Computed values

amorphous form of InGaZnO₄, In atom (bonded to 5 O; to 6 O without the defect; 2.55 Å from the defect) at an O vacancy with one H 2.4 Å away (charge -1; as H on metal; the missing O was bonded to 3 In and 1 Ga; the metals nearest to the vacant site are Ga at 1.4 Å, In at 1.9 Å, In at 2.1 Å, In at 2.5 Å and Ga at 3.4 Å); r²SCAN (remark: not checked against measurements; a learned potential made the glass; it may ionize in a larger cell; metals trap two of the electrons, and in HSE06 such forms are almost never as stable as charge +1; without the cell's charged background, about 0.2 eV higher per unit of positive charge; with the core hole its sign may differ); initial-state ΔBE(In 1s) vs. the In mean in the defect-free film 0.48 eV; In 1s BE shift (initial state only, same atom, defective minus pristine) 0.07 eV
amorphous In-Ga-Zn-O (In:Ga:Zn = 4:1:1), In atom (bonded to 5 O; 2.01 Å from the defect) at an O vacancy with one H 4.0 Å away (charge -1; as H on metal; the missing O was bonded to 4 In; the metals nearest to the vacant site are In at 1.7 Å, In at 1.9 Å, In at 2.0 Å, Zn at 3.7 Å and Ga at 3.8 Å); r²SCAN (remark: not checked against measurements; a learned potential made the glass; metals trap two of the electrons, and in HSE06 such forms are almost never as stable as charge +1; without the cell's charged background, about 0.2 eV higher per unit of positive charge; with the core hole its sign may differ); initial-state ΔBE(In 1s) vs. the In mean in the defect-free film -0.14 eV; In 1s BE shift (initial state only, same atom, defective minus pristine) 0.29 eV
amorphous In-Zn oxide (In:Zn = 1:1), In atom (bonded to 6 O; 3.33 Å from the defect) at an O vacancy holding two H (charge 0; as two H on metals; the missing O was bonded to 3 In and 1 Zn; nearest metals Zn at 1.9 Å, In at 2.1 Å, In at 2.2 Å, In at 2.8 Å and In at 3.0 Å); r²SCAN (remark: not checked against measurements; a learned potential made the glass; with the core hole its sign may differ); initial-state ΔBE(In 1s) vs. the In mean in the defect-free film 0.23 eV; In 1s BE shift (initial state only, same atom, defective minus pristine) 0.10 eV
a-InGaO (In:Ga = 1:2), In atom (neighbours O at 2.01, 2.13, 2.14, 2.18 and 2.53 Å; nearest metal Ga at 3.06 Å; 3.88 Å from the defect) at an O vacancy (charge +2; the missing O was bonded to 2 In and 2 Ga; nearest metals In at 2.0 Å, Ga at 2.3 Å, Ga at 2.4 Å, In at 2.5 Å and In at 3.5 Å); r²SCAN (remark: not checked against measurements; a learned potential made the glass; without the cell's charged background, about 0.2 eV higher per unit of positive charge; with the core hole its sign may differ); initial-state ΔBE(In 1s) vs. the In mean in the defect-free film 0.29 eV; In 1s BE shift (initial state only, same atom, defective minus pristine) 0.32 eV
amorphous In-Ga-Zn-O (In:Ga:Zn = 3:1:2), In atom (bonded to 5 O; 3.03 Å from the defect) at an O vacancy (charge +2; the missing O was bonded to 3 In; nearest metals In at 2.5 Å, In at 2.6 Å, In at 3.0 Å, Zn at 3.2 Å and Zn at 3.4 Å); r²SCAN (remark: not checked against measurements; a learned potential made the glass; without the cell's charged background, about 0.2 eV higher per unit of positive charge; with the core hole its sign may differ); initial-state ΔBE(In 1s) vs. the In mean in the defect-free film -0.12 eV; In 1s BE shift (initial state only, same atom, defective minus pristine) 0.03 eV
amorphous In-Ga-Zn-O (In:Ga:Zn = 10:1:1), In atom (bonded to 5 O; 3.95 Å from the defect) (the lower in shift of 2 such) at an O vacancy (charge +2; the missing O was bonded to 4 In; nearest metals In at 2.1 Å, In at 2.4 Å, In at 2.4 Å, In at 2.7 Å and In at 3.6 Å); r²SCAN (remark: not checked against measurements; a learned potential made the glass; without the cell's charged background, about 0.2 eV higher per unit of positive charge; with the core hole its sign may differ); initial-state ΔBE(In 1s) vs. the In mean in the defect-free film -0.30 eV; In 1s BE shift (initial state only, same atom, defective minus pristine) 0.01 eV
amorphous In-Ga-Zn-O (In:Ga:Zn = 2:3:1), In atom (bonded to 5 O; 3.42 Å from the defect) at an O vacancy with one H 2.5 Å away (charge -1; as H on metal; the missing O was bonded to 2 Ga and 1 Zn; the metals nearest to the vacant site are Ga at 1.4 Å, Zn at 1.6 Å, Ga at 2.9 Å, Ga at 3.4 Å and Zn at 3.4 Å); r²SCAN (remark: not checked against measurements; a learned potential made the glass; metals trap two of the electrons, and in HSE06 such forms are almost never as stable as charge +1; without the cell's charged background, about 0.2 eV higher per unit of positive charge; with the core hole its sign may differ); initial-state ΔBE(In 1s) vs. the In mean in the defect-free film 0.17 eV; In 1s BE shift (initial state only, same atom, defective minus pristine) 0.00 eV
amorphous In-Zn oxide (In:Zn = 1:5), In atom (bonded to 6 O; 3.66 Å from the defect) at interstitial H (charge -1; as a hydroxyl; nearest metals Zn at 2.3 Å, Zn at 2.3 Å, Zn at 2.6 Å, In at 2.6 Å and In at 2.6 Å); r²SCAN (remark: not checked against measurements; a learned potential made the glass; metals trap two of the electrons, and in HSE06 such forms are almost never as stable as charge +1; without the cell's charged background, about 0.2 eV higher per unit of positive charge; with the core hole its sign may differ); initial-state ΔBE(In 1s) vs. the In mean in the defect-free film -0.06 eV; In 1s BE shift (initial state only, same atom, defective minus pristine) -0.29 eV
amorphous In-Ga-Zn-O (In:Ga:Zn = 1:1:2), In atom (with a share of the trapped electrons; neighbours O at 2.15, 2.15, 2.22 and 2.31 Å; H at 2.37 Å; nearest metal Ga at 2.74 Å; 2.03 Å from the defect) at an O vacancy holding one H (charge -1; as H on metal; the missing O was bonded to 1 In, 1 Ga and 2 Zn; nearest metals In at 2.0 Å, Zn at 2.0 Å, Zn at 2.1 Å, Ga at 2.2 Å and Zn at 3.4 Å); r²SCAN (remark: not checked against measurements; a learned potential made the glass; metals trap two of the electrons, and in HSE06 such forms are almost never as stable as charge +1; without the cell's charged background, about 0.2 eV higher per unit of positive charge; with the core hole its sign may differ); initial-state ΔBE(In 1s) vs. the In mean in the defect-free film 0.28 eV; In 1s BE shift (initial state only, same atom, defective minus pristine) -0.01 eV
amorphous In-Zn oxide (In:Zn = 5:1), In atom (with a share of the trapped electrons; neighbours O at 2.11, 2.16, 2.34 and 2.53 Å; nearest metal In at 3.01 Å; 1.76 Å from the defect) at an O vacancy (charge 0; the missing O was bonded to 3 In; nearest metals In at 1.8 Å, In at 1.9 Å, In at 2.4 Å, Zn at 3.0 Å and In at 3.8 Å); r²SCAN (remark: not checked against measurements; a learned potential made the glass; with the core hole its sign may differ); initial-state ΔBE(In 1s) vs. the In mean in the defect-free film 0.31 eV; In 1s BE shift (initial state only, same atom, defective minus pristine) 0.12 eV
amorphous In-Ga oxide (In:Ga = 3:1), In atom (bonded to 6 O and 1 H; to 6 O without the defect; 2.43 Å from the defect) at interstitial H (charge -1; as H on metal; nearest metals In at 1.9 Å, In at 1.9 Å, In at 2.4 Å, In at 3.1 Å and In at 3.2 Å); r²SCAN (remark: not checked against measurements; a learned potential made the glass; usually not the lowest form at this charge; without the cell's charged background, about 0.2 eV higher per unit of positive charge; with the core hole its sign may differ); initial-state ΔBE(In 1s) vs. the In mean in the defect-free film -0.03 eV; In 1s BE shift (initial state only, same atom, defective minus pristine) 0.10 eV
amorphous form of In₂O₃, In atom (bonded to 6 O; 3.00 Å from the defect) at interstitial H (charge -1; as a hydroxyl; nearest metals In at 2.5 Å, In at 2.6 Å, In at 2.7 Å, In at 2.9 Å and In at 3.0 Å); r²SCAN (remark: not checked against measurements; a learned potential made the glass; it may ionize in a larger cell; metals trap two of the electrons, and in HSE06 such forms are almost never as stable as charge +1; without the cell's charged background, about 0.2 eV higher per unit of positive charge; with the core hole its sign may differ); initial-state ΔBE(In 1s) vs. the In mean in the defect-free film -0.16 eV; In 1s BE shift (initial state only, same atom, defective minus pristine) 0.00 eV
amorphous In-Ga-Zn-O (In:Ga:Zn = 2:1:3), In atom (bonded to 6 O; to 5 O without the defect; 3.79 Å from the defect) at interstitial H (charge -1; as a hydroxyl; nearest metals Zn at 2.4 Å, Ga at 2.5 Å, Ga at 2.5 Å, Ga at 2.6 Å and Zn at 3.3 Å); r²SCAN (remark: not checked against measurements; a learned potential made the glass; metals trap two of the electrons, and in HSE06 such forms are almost never as stable as charge +1; includes a lasting rearrangement of the glass; without the cell's charged background, about 0.2 eV higher per unit of positive charge; with the core hole its sign may differ); initial-state ΔBE(In 1s) vs. the In mean in the defect-free film -0.14 eV; In 1s BE shift (initial state only, same atom, defective minus pristine) 0.10 eV
a-InZnO (In:Zn = 1:2), In atom (bonded to 5 O; 3.93 Å from the defect) at an O vacancy (charge 0; the missing O was bonded to 2 In and 2 Zn; nearest metals In at 1.5 Å, Zn at 1.9 Å, Zn at 2.4 Å, In at 2.5 Å and Zn at 2.9 Å); r²SCAN (remark: not checked against measurements; a learned potential made the glass; includes a lasting rearrangement of the glass; with the core hole its sign may differ); initial-state ΔBE(In 1s) vs. the In mean in the defect-free film -0.08 eV; In 1s BE shift (initial state only, same atom, defective minus pristine) -0.14 eV
a-InGaO (In:Ga = 1:5), In atom (neighbours O at 2.08, 2.10, 2.18 and 2.20 Å; H at 1.76 Å; nearest metal Ga at 2.98 Å; 1.76 Å from the defect) at interstitial H (charge -1; as H on metal; nearest metals In at 1.8 Å, Ga at 2.5 Å, Ga at 2.7 Å, Ga at 2.9 Å and Ga at 3.0 Å); r²SCAN (remark: not checked against measurements; a learned potential made the glass; usually not the lowest form at this charge; without the cell's charged background, about 0.2 eV higher per unit of positive charge; with the core hole its sign may differ); initial-state ΔBE(In 1s) vs. the In mean in the defect-free film -0.48 eV; In 1s BE shift (initial state only, same atom, defective minus pristine) -0.80 eV
amorphous In-Zn oxide (In:Zn = 2:1), In atom (bonded to 5 O; 3.51 Å from the defect) at an O vacancy holding two H (charge 0; as two H on metals; the missing O was bonded to 1 In and 2 Zn; nearest metals Zn at 2.0 Å, In at 2.1 Å, Zn at 2.3 Å, In at 3.4 Å and In at 3.4 Å); r²SCAN (remark: not checked against measurements; a learned potential made the glass; with the core hole its sign may differ); initial-state ΔBE(In 1s) vs. the In mean in the defect-free film -0.05 eV; In 1s BE shift (initial state only, same atom, defective minus pristine) -0.41 eV